DFT results

Formula, Space group, Method, Result
MgPd12Pt3, P4/mmm, r2SCAN, DOS(EF) (with SOC) 1.41 per eV per atom
NiCuAuZn, F-43m, r2SCAN, DOS(EF) (with SOC) 0.41 per eV per atom
NiPt, R-3m, r2SCAN, DOS(EF) (with SOC) 0.64 per eV per atom; atomization energy per atom with SOC 4.96 eV/atom
HfRh4Zn2Sn, P4/mmm, r2SCAN, DOS(EF) (with SOC) 0.20 per eV per atom
Hf5GaSb3, P63/mcm, r2SCAN, DOS(EF) (with SOC) 0.28 per eV per atom
SrPt2AlSn, P21/m, r2SCAN, DOS(EF) (with SOC) 0.54 per eV per atom
Ti2W3Si4, P21/c, r2SCAN, DOS(EF) (with SOC) 0.58 per eV per atom; atomization energy per atom with SOC 6.04 eV/atom
Zr2Pt2Au, P4/mbm, r2SCAN, DOS(EF) (with SOC) 0.58 per eV per atom